{"compound": "the reaction acac* + O* → CH3C(O)CHC(CH2)O* + OH* on Ru(10-15)", "system": "acac: acetylacetonate", "method": "rev-vdW-DF2", "C-H separation at the saddle point for the dissociating bond [Å]": 1.48, "TS H···O distance (bond formation) [Å]": 1.21, "abs(ν_imag) at the TS, rigid slab [cm^-1]": 1485, "net atomic Bader charges summed over the adsorbate in the transition state [e]": -1.51, "ΔE_ZPE‡ for the forward reaction [eV]": -0.16}
{"compound": "gas-phase reaction e + SiF(OH)3 → Si(OH)3 + F⁺ + 2e", "method": "CCSD(T)//ωB97X-D3(BJ)", "remark": "not checked against measurements", "thermochemical threshold at 0 K [eV]": 24.43}
{"compound": "amorphous Al2O3 surface with an OH density of 7.2 nm⁻²", "system": "inhibitor layer of aniline (bound by aniline + OH* → C6H6N* + H2O), surface cell area 1.11 nm²", "method": "optB88-vdW//r2SCAN+rVV10", "remark": "r2SCAN+rVV10 missed its lab check on layers' densities and losses; one patch of a glass that a learned potential made; the full layer is unfavourable at 200 °C and 100 Pa; the slab has a lower form", "ΔE per molecule added, θ = 3.6 → 4.5 nm⁻² [eV]": 0.44, "ΔE per molecule added, θ = 4.5 → 5.4 nm⁻² [eV]": 1.80}
{"compound": "Nb2N (diniobium nitride)", "space_group": "P-31m, No. 162", "system": "H_i defect, another low-energy site, H with 6 Nb and 2 N neighbors, 2.17 Å from the nearest ideal Nb lattice position", "method": "r2SCAN", "remark": "not checked against measurements", "energy above the r2SCAN ground-state configuration (H coordinated by 6 Nb and 2 N, ZPE not included) [eV]": 0.03}
{"compound": "an extra Na atom in amorphous TiO2", "system": "Fermi level at mid-gap", "method": "PBEsol on r2SCAN geometries", "remark": "not checked against measurements; a learned potential made the glass", "preferred charge state [e]": 1}
{"compound": "CH3CC_ad → CH2CC_ad + H_ad on δ-Ni2Si (100) (Ni-terminated, axes b < a < c)", "method": "optB88-vdW//rev-vdW-DF2", "remark": "not checked against measurements", "surface reaction energy ΔE, each adsorbate in its own cell [eV]": 0.55}
{"compound": "one extra H2O molecule (intact or dissociated into two OH groups) in amorphous In-Ga-Zn-O (In:Ga:Zn = 1:2:1)", "system": "at a site beside a void where it rests at charge 0 as two hydroxyls, with O bonded to Ga at 1.88 Å, In at 2.18 Å, and O bonded to Ga at 1.90 Å, In at 2.33 Å, Fermi level at the conduction band minimum, against water vapour", "method": "HISS", "remark": "a learned potential made the glass; not checked against measurements, and a related check on crystals missed; without dispersion; one site in one model", "energy of formation for charge state 0 [eV]": -1.36}
{"compound": "dangling bond on a Si atom back-bonded to three Si atoms, with H added, near the interface between Al2O3 and Si(001)", "system": "depth 0.6 Å in the Si, lower (001) face against Al2O3, interface 2", "method": "HSE06", "remark": "one site in one model; shallow levels aren't counted; a lower structure may be missing", "stable defect charge state q from VBM to CBM of Si [e]": 0.00}